Relaxed structures from a DFT study of interstitial O near the interface of amorphous HfO2 on amorphous In2O3

They can include metastable forms and reference structures, such as a clean host or a free molecule. Learned potentials proposed many of the starting structures, and made any amorphous part.

A periodic cell (Hf40In52O159), relaxed in r2SCAN:
251
Lattice="11 0 0 0 11 0 0 0 26.2338" pbc="T T T"
O 10.888 9.499 0.011
Hf 7.72 8.149 0.214
Hf 5.544 5.515 0.318
O 9.527 7.169 0.278
O 5.842 9.486 0.252
O 10.984 4.582 0.396
O 3.864 6.488 0.534
In 9.839 0.24 0.639
O 1.062 0.848 0.565
In 1.79 5.714 0.601
O 7.733 0.875 0.745
O 2.713 3.697 0.991
O 2.793 9.692 1.114
In 5.724 0.363 1.383
In 0.755 2.922 1.406
In 4.325 8.319 1.438
O 3.775 1.291 1.588
O 6.471 7.222 1.645
O 8.654 9.35 1.672
O 9.894 2.003 1.887
In 10.704 8.341 1.906
In 7.918 2.883 2.036
O 5.558 4.632 2.093
O 1.492 7.273 2.091
In 2.113 0.166 2.445
O 6.088 2.038 2.633
In 4.174 3.09 2.692
O 0.992 4.775 2.883
O 8.237 4.752 2.996
O 0.178 10.208 3.056
O 5.595 10.174 3.206
O 1.358 1.971 3.282
In 7.456 9.185 3.327
In 6.479 5.947 3.45
O 4.232 7.514 3.413
In 10.128 5.355 3.607
In 2.337 6.462 3.798
O 10.012 7.477 3.754
In 10.27 1.452 3.91
O 8.227 2.017 4.091
O 3.481 4.527 4.17
O 7.134 7.584 4.5
O 2.651 10.571 4.489
In 6.309 0.962 4.564
O 4.324 2.009 4.641
In 1.555 3.625 4.651
O 10.411 3.441 4.762
In 4.199 9.057 4.864
O 7.853 10.445 4.929
In 0.758 9.606 5.03
O 2.204 8.066 5.294
O 6.389 5.008 5.412
In 8.267 3.585 5.522
O 1.246 5.606 5.556
O 10.676 0.481 5.682
O 9.193 5.498 5.653
In 8.923 7.527 5.661
In 4.767 3.721 5.817
In 3.168 0.881 6.124
O 6.659 2.381 6.229
O 5.058 10.685 6.157
O 1.802 2.568 6.424
O 10.323 8.914 6.466
O 4.577 7.915 6.656
In 8.942 10.576 6.654
In 10.725 4.944 6.989
In 2.587 6.743 7.003
O 4.142 5.202 7.231
In 5.984 6.34 7.151
O 7.538 7.891 7.186
O 9.589 3.117 7.415
In 0.295 1.601 7.519
O 4.175 2.343 7.466
O 1.848 10.908 7.577
In 5.965 1.377 7.899
In 5.685 9.338 7.882
O 1.529 5.022 8.119
O 7.361 10.77 8.081
O 10.017 6.454 8.284
O 10.07 0.128 8.378
In 2.939 3.622 8.547
In 0.307 9.285 8.538
O 7.236 5.156 8.605
O 1.63 7.701 8.576
O 4.673 10.952 9.025
In 8.216 7.18 9.102
O 5.924 7.667 9.131
O 1.466 2.176 9.342
In 8.655 3.506 9.335
In 2.625 0.357 9.583
O 6.588 2.398 9.621
In 0.635 6.055 9.686
O 9.504 8.866 9.683
O 10.416 4.349 9.981
In 8.593 10.823 9.993
O 4.011 4.231 10.176
In 6.002 4.504 10.207
O 1.252 10.019 10.356
O 9.287 1.825 10.624
In 5.54 0.847 10.899
O 6.643 10.045 10.884
In 0.331 2.872 11.087
O 3.521 7.415 11.133
O 7.859 7.316 11.213
In 5.621 8.035 11.183
O 3.561 1.23 11.284
O 7.802 4.299 11.313
O 0.367 7.133 11.417
O 1.633 4.743 11.542
In 1.918 8.572 11.69
O 5.685 5.926 11.768
In 9.623 8.276 11.819
In 3.611 5.43 11.962
O 9.028 10.314 12.048
In 8.276 2.627 12.433
O 6.699 1.258 12.537
O 0.942 1.598 12.743
In 7.6 5.875 12.802
O 10.224 3.68 12.876
In 0.184 5.519 12.948
In 3.027 2.245 13.042
O 3.134 9.84 12.954
O 4.471 3.685 13.104
O 5.808 8.734 13.215
In 7.186 10.308 13.208
O 0.204 9.013 13.26
O 9.45 6.789 13.425
In 10.469 10.961 13.371
O 3.111 8.475 13.63
O 9.257 1.582 14.009
O 7.252 3.662 14.204
O 1.605 3.941 14.235
O 3.948 6 14.181
Hf 0.142 2.648 14.595
O 6.501 6.239 14.594
O 8.811 9.378 14.638
O 3.633 1.119 14.677
Hf 5.354 4.341 14.811
O 0.752 6.433 14.758
Hf 4.761 7.928 14.789
In 2.308 10.451 14.807
O 6.911 0.37 15.149
O 0.521 0.543 15.135
Hf 10.471 8.063 15.102
Hf 2.411 5.514 15.532
Hf 7.958 2.23 15.601
O 9.715 3.634 15.654
O 1.248 8.863 15.68
O 6.374 8.512 15.902
O 3.979 9.735 15.936
O 3.605 3.879 15.954
Hf 4.962 0.623 16.179
O 5.927 2.618 16.239
O 9.225 6.509 16.251
O 3.396 7.165 16.365
Hf 7.224 6.841 16.532
Hf 8.094 10.062 16.479
O 9.151 0.839 16.576
O 0.919 2.446 16.603
O 5.762 5.356 16.735
O 10.062 9.338 16.88
Hf 9.435 4.719 17.297
Hf 0.109 0.768 17.387
O 1.743 5.05 17.386
Hf 2.285 8.511 17.364
O 8.074 3.222 17.476
O 6.279 10.735 17.501
O 3.699 1.145 17.637
Hf 2.596 3.116 17.652
O 7.901 8.354 17.833
O 1.547 10.414 17.85
Hf 6.276 3.973 18.015
O 0.692 7.484 18.114
O 7.705 5.597 18.282
O 4.431 3.429 18.556
O 10.634 4.444 18.805
Hf 9.945 8.617 18.819
O 8.52 10.388 18.809
O 10.109 1.558 19.034
O 1.525 1.664 18.953
Hf 6.606 9.671 19.13
O 3.196 9.033 19.166
Hf 2.953 0.142 19.363
Hf 1.24 5.821 19.375
O 5.864 7.825 19.36
O 2.16 3.885 19.639
O 3.177 6.264 19.588
O 9.101 7.181 19.921
O 4.981 10.678 19.937
Hf 0.269 2.917 20.134
O 6.158 4.463 20.095
Hf 7.174 6.399 20.231
O 10.529 9.897 20.252
Hf 8.972 0.592 20.425
Hf 4.12 3.656 20.527
Hf 4.055 7.679 20.507
O 7.227 1.787 20.59
O 0.544 7.417 20.643
O 3.702 1.689 20.777
O 7.224 10.23 21.055
O 0.32 4.904 21.188
O 1.959 10.736 21.21
O 9.61 2.474 21.342
O 8.458 5.122 21.303
Hf 5.65 0.76 21.542
O 5.504 6.66 21.518
Hf 0.876 9.088 21.733
Hf 7.472 3.476 21.831
Hf 9.934 6.518 21.841
O 1.118 2.454 21.993
O 3.225 4.709 21.983
O 7.824 7.584 21.995
O 2.816 8.053 22.051
O 5.398 2.837 22.157
O 9.352 0.109 22.375
O 10.037 8.513 22.641
O 4.278 10.919 22.735
Hf 2.496 1.051 22.82
Hf 8.072 9.548 22.882
Hf 1.347 4.434 23.023
O 6.485 4.774 23.199
O 0.668 6.448 23.213
Hf 10.256 1.769 23.287
Hf 6.52 6.793 23.389
O 6.806 0.309 23.509
O 8.236 2.763 23.512
Hf 4.465 4.39 23.617
O 6.182 8.823 23.641
O 0.838 0.58 23.823
O 3.014 2.814 23.814
O 1.177 9.023 23.824
O 9.22 6.276 23.9
O 10.777 3.64 24
O 4.597 6.424 23.997
Hf 2.647 7.3 24.018
O 2.524 5.222 24.503
Hf 5.048 10.295 24.541
Hf 10.487 7.865 24.691
O 8.597 9.009 24.8
O 3.157 0.427 24.871
O 3.541 8.911 24.916
O 9.38 1.103 25.02
Hf 7.454 1.756 25.1
In 9.406 4.725 25.307
O 6.911 6.549 25.433
O 4.986 3.89 25.519
O 5.5 1.134 25.573
O 1.288 7.363 25.609
Hf 1.795 10.09 25.554
In 3.548 2.249 25.875
O 7.857 3.575 26.172

A periodic cell (Hf40In52O159, charge +1, net moment 1 μB), relaxed in r2SCAN:
251
Lattice="11 0 0 0 11 0 0 0 26.2338" pbc="T T T"
O 10.867 9.491 0.005
Hf 7.712 8.117 0.225
Hf 5.643 5.434 0.34
O 9.527 7.14 0.269
O 5.812 9.429 0.287
O 10.975 4.579 0.432
O 3.932 6.384 0.509
In 9.813 0.223 0.635
O 1.055 0.84 0.557
In 1.822 5.673 0.55
O 7.717 0.872 0.747
O 2.721 3.663 0.988
O 2.755 9.696 1.092
In 4.219 8.259 1.327
In 5.726 0.314 1.405
In 0.761 2.9 1.393
O 3.79 1.264 1.598
O 6.582 7.089 1.625
O 8.669 9.345 1.663
O 9.904 1.979 1.886
In 10.759 8.316 1.872
In 7.925 2.846 2.047
O 1.571 7.257 2.043
O 5.615 4.562 2.121
In 2.124 0.159 2.439
O 6.11 1.988 2.654
In 4.204 3.053 2.701
O 1.045 4.77 2.888
O 8.265 4.67 3.103
O 0.215 10.181 3.058
O 1.384 1.961 3.276
O 4.285 7.499 3.324
In 7.519 9.182 3.342
O 5.657 10.173 3.271
In 6.509 5.93 3.447
In 10.176 5.332 3.59
O 10.071 7.452 3.716
In 2.396 6.431 3.758
In 10.315 1.424 3.907
O 8.276 1.955 4.093
O 3.532 4.51 4.169
O 7.195 7.564 4.491
O 2.716 10.563 4.488
In 6.371 0.942 4.578
In 1.601 3.61 4.644
O 4.371 1.995 4.659
O 10.456 3.42 4.756
In 4.267 9.044 4.781
In 0.832 9.581 5.011
O 7.916 10.399 4.979
O 2.279 8.04 5.243
In 8.315 3.598 5.449
O 6.432 5.003 5.406
O 1.312 5.592 5.555
In 9.005 7.53 5.622
O 10.766 0.471 5.684
O 9.258 5.5 5.662
In 4.82 3.705 5.818
In 3.239 0.865 6.127
O 6.73 2.393 6.221
O 5.151 10.705 6.172
O 1.89 2.568 6.423
O 10.424 8.89 6.461
O 4.666 7.903 6.555
In 9.051 10.548 6.66
In 10.797 4.952 6.986
In 2.663 6.728 6.958
In 6.062 6.336 7.102
O 4.213 5.194 7.236
O 7.632 7.917 7.159
O 9.694 3.117 7.425
In 0.38 1.62 7.504
O 4.248 2.319 7.485
O 1.945 10.894 7.607
In 5.783 9.329 7.769
In 6.052 1.365 7.879
O 1.597 5.024 8.127
O 7.479 10.765 8.145
O 10.14 6.494 8.267
O 10.215 0.114 8.362
In 3.008 3.622 8.528
In 0.439 9.269 8.549
O 7.308 5.161 8.58
O 1.773 7.707 8.564
In 8.324 7.17 9.041
O 5.952 7.643 9.004
O 4.787 10.91 9.026
O 1.548 2.175 9.35
In 8.737 3.538 9.306
In 2.707 0.343 9.584
O 6.68 2.377 9.597
In 0.748 6.095 9.69
O 9.596 8.884 9.656
In 8.777 10.888 9.931
O 10.461 4.432 10.004
O 4.054 4.191 10.196
In 6.049 4.452 10.154
O 1.368 9.998 10.443
O 9.405 1.861 10.599
In 5.613 0.753 10.86
In 5.666 7.949 11.011
In 0.41 2.938 11.051
O 7.915 7.315 11.129
O 6.559 9.886 11.179
O 3.638 1.091 11.331
O 7.855 4.314 11.265
O 3.588 7.446 11.262
O 0.467 7.181 11.426
O 1.685 4.771 11.539
O 5.733 5.9 11.708
In 9.681 8.286 11.772
In 1.994 8.611 11.869
In 3.667 5.416 11.987
O 9.125 10.353 11.961
O 6.787 1.319 12.412
In 8.345 2.677 12.41
O 1.014 1.644 12.693
In 7.663 5.881 12.718
O 10.248 3.693 12.865
In 0.214 5.539 12.926
In 3.089 2.191 13.023
O 4.437 3.702 13.13
In 10.625 0.066 13.187
In 7.41 10.516 13.222
O 5.683 8.176 13.273
O 0.162 9.07 13.284
O 9.483 6.818 13.367
O 3.036 9.009 13.613
O 5.572 9.434 13.717
O 9.264 1.534 13.966
O 7.182 3.497 14.166
O 1.566 3.945 14.238
O 3.922 6.045 14.253
O 3.668 0.962 14.59
Hf 0.11 2.664 14.611
O 6.744 5.998 14.576
O 0.748 6.462 14.727
O 8.627 9.285 14.657
Hf 5.368 4.332 14.829
In 2.211 10.43 14.871
Hf 4.291 8.048 14.981
O 0.499 0.57 15.088
Hf 10.405 8.051 15.11
O 6.898 0.424 15.152
Hf 2.344 5.45 15.544
Hf 7.922 2.253 15.606
O 9.673 3.653 15.639
O 1.157 8.828 15.749
O 3.554 3.838 15.96
O 6 8.309 15.953
Hf 4.896 0.651 16.22
O 3.737 9.757 16.212
O 5.876 2.614 16.271
O 9.237 6.554 16.261
Hf 7.138 6.822 16.451
O 3.205 7.137 16.454
Hf 8.074 10.124 16.483
O 9.132 0.869 16.579
O 0.87 2.446 16.607
O 5.675 5.357 16.71
O 10.01 9.398 16.865
Hf 9.397 4.761 17.289
Hf 0.05 0.794 17.423
O 1.64 5.03 17.383
O 6.218 10.702 17.442
O 8.026 3.261 17.46
Hf 2.162 8.543 17.474
O 3.622 1.186 17.634
Hf 2.54 3.129 17.684
O 7.817 8.393 17.735
O 1.443 10.428 17.932
Hf 6.225 3.996 18.017
O 7.636 5.632 18.239
O 0.567 7.483 18.167
O 4.38 3.451 18.571
O 10.557 4.449 18.826
Hf 9.843 8.631 18.787
O 8.444 10.407 18.799
O 1.469 1.693 18.969
O 10.053 1.56 19.055
Hf 6.538 9.679 19.114
O 3.125 9.067 19.244
Hf 2.893 0.168 19.4
Hf 1.161 5.821 19.402
O 5.818 7.846 19.374
O 3.095 6.304 19.544
O 2.109 3.905 19.662
O 9.036 7.196 19.902
O 4.95 10.745 19.892
O 6.126 4.462 20.087
Hf 0.21 2.929 20.16
Hf 7.129 6.399 20.221
O 10.451 9.874 20.246
Hf 8.919 0.585 20.442
Hf 4.079 3.662 20.544
Hf 4.002 7.666 20.513
O 7.189 1.79 20.599
O 0.503 7.388 20.691
O 3.638 1.699 20.803
O 7.172 10.226 21.052
O 0.261 4.891 21.211
O 1.889 10.758 21.217
O 8.416 5.124 21.288
O 9.559 2.47 21.361
Hf 5.615 0.766 21.543
O 5.46 6.641 21.496
Hf 0.822 9.088 21.726
Hf 7.439 3.48 21.84
Hf 9.884 6.516 21.852
O 1.068 2.455 22.012
O 3.182 4.721 21.989
O 7.785 7.578 21.998
O 2.773 8.065 22.048
O 5.361 2.839 22.154
O 9.317 0.104 22.386
O 9.999 8.507 22.643
O 4.243 10.901 22.724
Hf 2.462 1.055 22.827
Hf 8.038 9.54 22.889
Hf 1.309 4.428 23.041
O 6.444 4.777 23.194
O 0.644 6.439 23.228
Hf 10.22 1.77 23.301
Hf 6.459 6.799 23.373
O 6.771 0.319 23.513
O 8.2 2.775 23.529
Hf 4.428 4.394 23.628
O 6.147 8.83 23.634
O 0.807 0.583 23.846
O 2.981 2.816 23.817
O 1.144 9.026 23.814
O 9.213 6.259 23.899
O 4.537 6.435 23.943
O 10.751 3.633 24.032
Hf 2.61 7.302 24.003
O 2.494 5.214 24.526
Hf 5.018 10.291 24.534
Hf 10.468 7.851 24.686
O 8.574 8.993 24.798
O 3.142 0.427 24.856
O 3.513 8.899 24.932
O 9.341 1.11 25.03
Hf 7.417 1.763 25.108
In 9.396 4.737 25.338
O 6.889 6.552 25.394
O 5 3.85 25.503
Hf 1.756 10.107 25.532
O 5.484 1.094 25.596
O 1.275 7.36 25.612
In 3.552 2.229 25.878
O 7.81 3.615 26.205

A periodic cell (Hf40In52O159, charge +1, net moment 1 μB), relaxed in r2SCAN:
251
Lattice="11 0 0 0 11 0 0 0 26.2338" pbc="T T T"
O 10.867 9.491 0.004
Hf 7.712 8.117 0.225
Hf 5.645 5.433 0.34
O 9.527 7.141 0.269
O 5.811 9.428 0.287
O 10.974 4.579 0.432
O 3.933 6.383 0.508
In 9.812 0.222 0.636
O 1.054 0.84 0.557
In 1.823 5.672 0.55
O 7.716 0.872 0.747
O 2.72 3.663 0.987
O 2.754 9.697 1.091
In 4.216 8.258 1.327
In 5.725 0.312 1.405
In 0.76 2.899 1.392
O 3.79 1.264 1.598
O 6.584 7.087 1.624
O 8.669 9.345 1.662
O 9.903 1.979 1.886
In 10.76 8.315 1.871
In 7.924 2.846 2.048
O 1.574 7.258 2.042
O 5.615 4.561 2.12
In 2.123 0.16 2.438
O 6.11 1.987 2.654
In 4.204 3.052 2.701
O 1.044 4.771 2.888
O 8.264 4.67 3.104
O 0.215 10.18 3.056
O 1.383 1.961 3.275
O 4.287 7.497 3.324
In 7.519 9.183 3.342
O 5.657 10.173 3.272
In 6.506 5.931 3.448
In 10.175 5.332 3.59
O 10.073 7.452 3.716
In 2.396 6.431 3.757
In 10.314 1.425 3.908
O 8.275 1.955 4.093
O 3.531 4.51 4.169
O 7.196 7.564 4.49
O 2.716 10.563 4.487
In 6.37 0.942 4.578
In 1.601 3.61 4.644
O 4.371 1.995 4.659
O 10.456 3.421 4.756
In 4.267 9.044 4.78
In 0.832 9.58 5.01
O 7.916 10.399 4.979
O 2.279 8.04 5.242
In 8.313 3.6 5.447
O 6.431 5.004 5.405
O 1.313 5.592 5.554
In 9.005 7.531 5.622
O 10.766 0.47 5.683
O 9.258 5.501 5.662
In 4.82 3.705 5.818
In 3.239 0.865 6.126
O 6.729 2.394 6.22
O 5.151 10.705 6.172
O 1.89 2.568 6.422
O 10.424 8.89 6.46
O 4.666 7.904 6.554
In 9.051 10.548 6.66
In 10.797 4.952 6.984
In 2.663 6.728 6.957
In 6.061 6.336 7.102
O 4.213 5.194 7.236
O 7.632 7.917 7.158
O 9.695 3.117 7.425
In 0.38 1.62 7.503
O 4.247 2.319 7.485
O 1.945 10.894 7.607
In 5.783 9.33 7.768
In 6.052 1.366 7.879
O 1.596 5.024 8.126
O 7.479 10.766 8.145
O 10.139 6.493 8.266
O 10.216 0.114 8.362
In 3.008 3.622 8.527
In 0.44 9.27 8.548
O 7.309 5.161 8.579
O 1.773 7.707 8.563
In 8.325 7.17 9.04
O 5.952 7.644 9.003
O 4.788 10.91 9.026
O 1.548 2.175 9.349
In 8.737 3.538 9.306
In 2.707 0.344 9.584
O 6.68 2.377 9.596
In 0.747 6.096 9.689
O 9.597 8.884 9.655
In 8.778 10.889 9.931
O 10.46 4.433 10.006
O 4.055 4.19 10.195
In 6.049 4.452 10.153
O 1.368 9.998 10.443
O 9.406 1.862 10.599
In 5.613 0.753 10.86
In 5.666 7.948 11.01
In 0.41 2.939 11.051
O 7.915 7.316 11.128
O 6.558 9.885 11.18
O 3.638 1.091 11.332
O 7.855 4.313 11.264
O 3.589 7.446 11.262
O 0.467 7.181 11.425
O 1.686 4.771 11.539
O 5.733 5.9 11.707
In 9.681 8.286 11.77
In 1.995 8.611 11.868
In 3.667 5.416 11.986
O 9.125 10.353 11.961
O 6.788 1.319 12.412
In 8.346 2.677 12.41
O 1.013 1.644 12.692
In 7.663 5.882 12.717
O 10.248 3.694 12.866
In 0.214 5.539 12.924
In 3.089 2.192 13.023
O 4.437 3.702 13.13
In 10.626 0.066 13.185
In 7.41 10.515 13.222
O 5.684 8.174 13.274
O 0.162 9.07 13.284
O 9.483 6.818 13.366
O 3.037 9.008 13.612
O 5.573 9.432 13.718
O 9.264 1.534 13.966
O 7.183 3.496 14.165
O 1.567 3.943 14.237
O 3.923 6.045 14.253
O 3.668 0.962 14.59
Hf 0.11 2.664 14.61
O 6.746 5.998 14.575
O 0.749 6.461 14.726
O 8.626 9.284 14.657
Hf 5.368 4.332 14.828
In 2.211 10.429 14.869
Hf 4.291 8.048 14.98
O 0.498 0.57 15.087
Hf 10.405 8.051 15.109
O 6.899 0.424 15.152
Hf 2.344 5.449 15.544
Hf 7.922 2.253 15.605
O 9.674 3.653 15.639
O 1.157 8.827 15.748
O 3.555 3.838 15.96
O 6 8.309 15.954
Hf 4.896 0.651 16.219
O 3.736 9.757 16.211
O 5.876 2.614 16.271
O 9.237 6.554 16.261
Hf 7.138 6.822 16.451
O 3.205 7.137 16.453
Hf 8.074 10.124 16.483
O 9.132 0.869 16.579
O 0.87 2.446 16.607
O 5.675 5.358 16.71
O 10.011 9.399 16.865
Hf 9.398 4.761 17.289
Hf 0.05 0.794 17.422
O 1.64 5.029 17.383
O 6.218 10.702 17.442
O 8.026 3.261 17.459
Hf 2.162 8.543 17.473
O 3.622 1.186 17.634
Hf 2.54 3.128 17.683
O 7.817 8.393 17.735
O 1.443 10.427 17.932
Hf 6.225 3.996 18.016
O 7.636 5.632 18.238
O 0.567 7.483 18.166
O 4.38 3.451 18.571
O 10.557 4.448 18.825
Hf 9.843 8.631 18.787
O 8.444 10.407 18.799
O 1.47 1.692 18.968
O 10.053 1.559 19.054
Hf 6.538 9.679 19.113
O 3.126 9.067 19.243
Hf 2.894 0.168 19.4
Hf 1.162 5.821 19.401
O 5.818 7.846 19.373
O 3.095 6.304 19.543
O 2.109 3.905 19.662
O 9.036 7.196 19.902
O 4.951 10.746 19.891
O 6.126 4.462 20.087
Hf 0.21 2.928 20.159
Hf 7.129 6.399 20.22
O 10.45 9.874 20.246
Hf 8.919 0.585 20.442
Hf 4.08 3.661 20.544
Hf 4.002 7.666 20.513
O 7.189 1.79 20.599
O 0.503 7.387 20.691
O 3.638 1.699 20.803
O 7.172 10.225 21.052
O 0.261 4.891 21.21
O 1.889 10.757 21.217
O 8.416 5.123 21.287
O 9.56 2.47 21.361
Hf 5.615 0.766 21.543
O 5.46 6.641 21.495
Hf 0.822 9.088 21.725
Hf 7.439 3.48 21.84
Hf 9.884 6.516 21.851
O 1.068 2.454 22.011
O 3.182 4.721 21.988
O 7.785 7.578 21.998
O 2.773 8.065 22.048
O 5.361 2.838 22.153
O 9.317 0.104 22.386
O 9.999 8.507 22.642
O 4.243 10.9 22.724
Hf 2.462 1.055 22.827
Hf 8.038 9.539 22.889
Hf 1.309 4.427 23.04
O 6.444 4.777 23.194
O 0.644 6.438 23.227
Hf 10.22 1.77 23.301
Hf 6.459 6.799 23.373
O 6.771 0.319 23.512
O 8.2 2.776 23.529
Hf 4.428 4.394 23.627
O 6.147 8.83 23.633
O 0.807 0.582 23.846
O 2.981 2.816 23.816
O 1.144 9.025 23.814
O 9.214 6.258 23.899
O 4.537 6.435 23.942
O 10.751 3.632 24.032
Hf 2.61 7.301 24.002
O 2.494 5.213 24.526
Hf 5.018 10.291 24.534
Hf 10.468 7.851 24.685
O 8.574 8.992 24.798
O 3.142 0.427 24.855
O 3.513 8.899 24.932
O 9.341 1.11 25.03
Hf 7.416 1.763 25.108
In 9.396 4.737 25.338
O 6.89 6.551 25.393
O 5 3.85 25.502
Hf 1.755 10.107 25.531
O 5.483 1.093 25.595
O 1.274 7.359 25.611
In 3.552 2.229 25.878
O 7.808 3.615 26.205

A periodic cell (Hf40In52O159, charge +1, net moment 1 μB), relaxed in r2SCAN:
251
Lattice="11 0 0 0 11 0 0 0 26.2338" pbc="T T T"
O 10.891 9.499 0.006
Hf 7.723 8.149 0.219
Hf 5.534 5.518 0.314
O 9.53 7.177 0.288
O 5.843 9.486 0.251
O 10.982 4.582 0.392
O 3.855 6.491 0.537
In 9.84 0.239 0.643
O 1.062 0.851 0.559
In 1.781 5.718 0.622
O 7.733 0.876 0.746
O 2.713 3.7 0.988
O 2.793 9.696 1.111
In 5.723 0.364 1.381
In 0.754 2.92 1.392
In 4.321 8.322 1.439
O 3.775 1.294 1.582
O 6.468 7.228 1.649
O 8.65 9.357 1.675
O 9.895 2.008 1.884
In 10.698 8.349 1.905
In 7.917 2.879 2.032
O 5.556 4.636 2.088
O 1.489 7.289 2.099
In 2.113 0.171 2.439
O 6.085 2.042 2.634
In 4.172 3.094 2.685
O 0.984 4.788 2.877
O 8.221 4.731 3.044
O 0.171 10.222 3.049
O 5.589 10.178 3.208
O 1.357 1.979 3.278
In 7.449 9.185 3.326
In 6.46 5.956 3.45
O 4.228 7.519 3.418
In 10.121 5.372 3.604
In 2.334 6.474 3.803
O 10.003 7.495 3.762
In 10.276 1.462 3.906
O 8.231 2.001 4.088
O 3.478 4.533 4.164
O 7.121 7.589 4.509
O 2.643 10.574 4.485
In 6.303 0.963 4.559
O 4.315 2.012 4.638
In 1.554 3.634 4.638
O 10.409 3.456 4.772
In 4.192 9.066 4.864
O 7.832 10.435 4.942
In 0.744 9.608 5.016
O 2.192 8.079 5.308
O 6.367 5.02 5.413
In 8.244 3.604 5.477
O 9.173 5.512 5.649
O 1.245 5.617 5.551
O 10.676 0.487 5.679
In 8.905 7.54 5.67
In 4.753 3.724 5.811
In 3.156 0.891 6.112
O 6.652 2.393 6.216
O 5.047 10.694 6.167
O 1.796 2.584 6.422
O 10.313 8.924 6.473
In 8.935 10.601 6.647
O 4.56 7.92 6.66
In 10.713 4.934 6.955
In 2.567 6.759 7.011
In 5.964 6.344 7.138
O 4.122 5.207 7.232
O 7.508 7.896 7.202
O 9.584 3.12 7.419
In 0.287 1.614 7.512
O 4.165 2.347 7.47
O 1.843 10.92 7.577
In 5.96 1.384 7.884
In 5.676 9.345 7.877
O 1.505 5.037 8.11
O 7.356 10.78 8.089
O 10.005 6.455 8.257
O 10.065 0.136 8.374
In 2.931 3.647 8.53
In 0.294 9.294 8.516
O 7.221 5.178 8.609
O 1.647 7.718 8.636
O 4.677 10.966 9.035
In 8.208 7.176 9.092
O 5.866 7.685 9.154
O 1.463 2.202 9.341
In 8.64 3.511 9.324
In 2.632 0.392 9.56
O 6.572 2.419 9.61
In 0.591 6.049 9.668
O 9.492 8.863 9.688
O 10.384 4.359 10.013
In 8.596 10.83 9.985
O 3.987 4.278 10.172
In 5.984 4.524 10.201
O 1.211 10.092 10.332
O 9.277 1.83 10.621
In 5.543 0.872 10.89
O 6.647 10.061 10.907
In 0.322 2.868 11.083
O 7.829 7.297 11.212
In 5.68 8.062 11.203
O 3.556 1.203 11.303
O 7.775 4.302 11.316
O 0.307 7.13 11.394
O 3.498 7.526 11.388
O 1.627 4.769 11.546
In 1.759 8.632 11.647
O 5.652 5.949 11.771
In 9.562 8.274 11.831
In 3.604 5.398 12.006
O 9.018 10.324 12.051
In 8.275 2.632 12.425
O 6.681 1.285 12.545
O 0.936 1.588 12.741
In 7.582 5.844 12.82
O 10.226 3.676 12.877
In 0.16 5.523 12.931
In 3.022 2.244 13.046
O 4.485 3.669 13.109
O 3.007 9.736 13.094
O 5.776 8.777 13.232
O 0.173 8.997 13.232
In 7.183 10.341 13.213
O 9.425 6.78 13.429
In 10.472 10.96 13.362
O 3.085 8.393 13.549
O 9.255 1.585 14.002
O 7.269 3.704 14.204
O 1.631 3.914 14.226
O 3.954 5.993 14.183
Hf 0.144 2.648 14.591
O 6.483 6.271 14.605
O 8.828 9.371 14.643
O 3.647 1.123 14.679
O 0.747 6.408 14.743
Hf 5.357 4.341 14.824
Hf 4.826 7.913 14.825
In 2.304 10.539 14.994
O 6.938 0.369 15.149
O 0.485 0.544 15.136
Hf 10.478 8.051 15.099
Hf 2.411 5.498 15.525
Hf 7.979 2.242 15.597
O 1.298 8.813 15.625
O 9.727 3.634 15.654
O 6.407 8.506 15.924
O 4.051 9.717 15.868
O 3.618 3.875 15.955
Hf 5.012 0.629 16.177
O 5.946 2.615 16.224
O 9.247 6.503 16.252
O 3.41 7.161 16.353
Hf 8.126 10.066 16.485
O 9.161 0.849 16.577
O 0.934 2.429 16.6
Hf 7.257 6.831 16.556
O 5.787 5.348 16.74
O 10.104 9.344 16.878
Hf 9.453 4.711 17.306
Hf 0.112 0.762 17.401
O 1.75 5.041 17.378
Hf 2.273 8.462 17.377
O 8.088 3.218 17.475
O 6.301 10.73 17.5
O 3.731 1.137 17.623
Hf 2.611 3.105 17.654
O 1.624 10.424 17.723
O 7.935 8.35 17.831
Hf 6.297 3.969 18.028
O 0.682 7.461 18.104
O 7.729 5.591 18.292
O 4.448 3.422 18.55
O 10.651 4.429 18.807
Hf 9.952 8.605 18.827
O 8.54 10.382 18.803
O 1.535 1.632 18.948
O 10.115 1.559 19.035
Hf 6.624 9.658 19.13
O 3.178 9.025 19.153
O 5.877 7.812 19.342
Hf 2.977 0.128 19.353
Hf 1.25 5.803 19.387
O 2.175 3.867 19.63
O 3.179 6.277 19.566
O 9.098 7.188 19.933
O 4.991 10.641 19.939
Hf 0.283 2.902 20.141
O 6.167 4.458 20.098
O 10.567 9.898 20.225
Hf 7.179 6.393 20.252
Hf 8.977 0.59 20.425
Hf 4.14 3.635 20.528
Hf 4.064 7.679 20.503
O 7.236 1.779 20.584
O 0.546 7.407 20.632
O 3.726 1.667 20.756
O 7.242 10.218 21.046
O 0.336 4.89 21.183
O 1.98 10.722 21.2
O 9.621 2.464 21.344
O 8.474 5.109 21.298
Hf 5.665 0.744 21.545
O 5.505 6.669 21.518
Hf 0.892 9.077 21.731
Hf 7.484 3.467 21.834
Hf 9.943 6.509 21.846
O 1.135 2.439 21.986
O 3.24 4.697 21.968
O 7.829 7.568 22.006
O 2.821 8.043 22.044
O 5.409 2.821 22.154
O 9.365 0.096 22.366
O 10.044 8.505 22.633
O 4.285 10.91 22.731
Hf 2.506 1.038 22.818
Hf 8.08 9.54 22.884
Hf 1.361 4.422 23.021
O 6.489 4.774 23.183
O 0.679 6.437 23.203
Hf 10.264 1.754 23.29
Hf 6.521 6.792 23.403
O 6.813 0.307 23.494
O 8.248 2.765 23.517
Hf 4.471 4.385 23.614
O 6.186 8.822 23.637
O 0.847 0.565 23.818
O 3.021 2.807 23.806
O 1.183 9.011 23.822
O 9.233 6.267 23.904
O 10.794 3.624 23.996
O 4.604 6.418 24.004
Hf 2.649 7.291 24.021
O 2.537 5.213 24.491
Hf 5.05 10.288 24.542
Hf 10.491 7.859 24.695
O 8.599 8.999 24.798
O 3.163 0.425 24.866
O 3.543 8.907 24.914
O 9.381 1.086 25.015
Hf 7.457 1.751 25.101
In 9.411 4.704 25.294
O 6.915 6.544 25.44
O 4.992 3.887 25.515
Hf 1.797 10.09 25.55
O 5.504 1.129 25.565
O 1.288 7.348 25.608
In 3.551 2.249 25.871
O 7.864 3.566 26.171
